Q: What does r²SCAN give for VNiSb (space group F-43m)?
A: The spectral width of the hyperbolic region is 0.00 eV, the CIELAB chroma C*_ab is 4, the L* is 72, the CIELAB a* is -1, the yellowness (b*) is -4 and the minimum ħω_p over polarizations is 1.30 eV.